According to r²SCAN, a (112)-oriented Pt7InSi2 surface (space group I4/mmm) has a work function of 4.93 eV.
At the r²SCAN level, a (111)-oriented V3Cr2B6 surface (space group Cmmm) (NM calculation) shows a work function of 4.83 eV.
According to r²SCAN, a (100)-oriented Ti3CO surface (space group C2/c) has a work function of 4.48 eV.
At the r²SCAN level, a (130)-oriented CaNiGa2 surface (space group Cmcm) (NM calculation) shows a work function of 3.59 eV.
At the GGA-PBEsol level, the (110) surface of Ti5In4Al (space group P4/mmm) shows a work function of 4.15 eV.
At the r²SCAN level, a (011)-oriented Y6Ni2Rh surface (space group Immm) (NM calculation) shows a work function of 3.20 eV.
At the r²SCAN level, a (111)-oriented FeAl6 surface (space group Cmcm) (NM calculation) shows a work function of 4.32 eV.
According to r²SCAN, a (100)-oriented CaB2C4 surface (space group Amm2) has a work function of 2.58 eV.
According to r²SCAN, a (100)-oriented Cs3Te22 surface (space group I4/m) has a work function of 4.71 eV.
According to r²SCAN, a (30-1)-oriented Zr5S2 surface (space group C2/c) has a work function of 3.47 eV.
At the r²SCAN level, the (001) surface of Sc2Sb (space group P4/nmm) shows a work function of 2.90 eV.
At the r²SCAN level, a (3-2-12)-oriented V8Co surface (space group R-3) shows a work function of 3.93 eV.
According to r²SCAN, a (01-3)-oriented Mg6Ni surface (space group P-1) (NM calculation) has a work function of 3.89 eV.
According to r²SCAN, a (210)-oriented FeB-type MnB surface (space group Pnma) has a work function of 4.89 eV.
According to r²SCAN, the (110) surface of Ti2VIn (space group Fm-3m) has a work function of 4.34 eV.
At the r²SCAN level, the (0001) surface of Ti3Al (space group P63/mmc) shows a work function of 4.32 eV.